First-principles data

1. rhombohedral Ca$_{2}$LaNbO$_{6}$ (calcium lanthanum niobium oxide) (R3, rhombohedral), +2% isotropic strain within the (0001) plane: PBEsol computed band-gap energy 3.73 eV
2. orthorhombic ZnCd$_{4}$SeTe$_{4}$ (Imm2, orthorhombic): AK13 conduction-band effective mass 0.17 m_0
3. cubic Sr$_{2}$Sn intermetallic (Fm-3m, cubic): WC conduction-band effective mass 0.48 m_0
4. AlB4N5 (Imm2), +2% biaxial strain in the (001) plane, other dimensions held: HSE06 computed band-gap energy 4.57 eV
5. orthorhombic CrAu$_{5}$ intermetallic (Cmmm, orthorhombic), -2.25% isotropic strain within the (001) plane: MACE-MPA-0 (machine-learned potential) mean atomic volume 17.6 A^3/atom
6. MoNiGa (I4mm): r²SCAN+rVV10 in-plane ρλ product 8.542 10⁻¹⁶ Ω m², ρ × λ parallel to the c axis 12.67 10⁻¹⁶ Ω m²
7. rhombohedral germanium monohydride (R-3m, rhombohedral): rev-vdW-DF2 mean atomic volume 17.1 A^3/atom
8. rhombohedral Sn$_{2}$Ge$_{3}$S$_{2}$Se$_{3}$ (R3m, rhombohedral): PBEsol (remark: doubtful: it relaxed to a cell whose proportions differ from the given one's by over 8%) min. optical phonon freq. at Γ (imag. as negative) 19.24 1/cm
9. Ca2CuO3 (Immm), +1.5% uniaxial strain along [001], other dimensions held: HSE06 min. optical phonon freq. at Γ (imag. as negative) 158.2 1/cm
10. tetragonal SrAuPtSi$_{2}$ (strontium gold platinum silicide) (I-4m2, tetragonal), at the lattice parameters of SrAuCuSi$_{2}$: TM near-Fermi-level density of states (DOS, window half-width ≈ 0.2 eV) 0.479 states/eV per atom
11. hexagonal Nb$_{4}$Au$_{3}$ intermetallic (P6/mmm, hexagonal): HISS computed band-gap energy 0.00 eV
12. triclinic Sn$_{3}$GeRuP$_{4}$ (P1, triclinic): r2SCAN hole effective mass m$_{h}$* harmonically averaged over directions 1.235 m_0, maximum phonon frequency at Γ (simulation cell) 373.7 1/cm, mixing enthalpy with respect to P1 Ge$_{4}$RuP$_{4}$ and P1 Sn$_{4}$RuP$_{4}$ 27.11 meV atom⁻¹
13. ferroelectric lithium tantalate, +3% uniaxial deformation along [0001]: DD-PBE0 computed band-gap energy 5.75 eV [measured: unstrained LiTaO3 (R3c): band gap = 4.7 eV]
14. rhombohedral Cd$_{3}$HgS$_{2}$Te$_{2}$ (R3m, rhombohedral): PBEsol+D3(BJ) enthalpy of formation -0.35 eV/atom
15. tetragonal LaPbO$_{2}$Br (I4mm, tetragonal), +2% isotropic strain within the (001) plane: PBEsol static relative permittivity 22.1
16. cubic MgInGa$_{4}$S$_{8}$ (magnesium indium gallium sulfide) (F-43m, cubic), -2% uniaxial deformation along [111]: CHGNet 0.3.0 (machine-learned potential) E$_{strained}$ − E$_{unstrained}$ 1.289 meV atom⁻¹, applied uniaxial stress (σ > 0 for tension) -1.000 GPa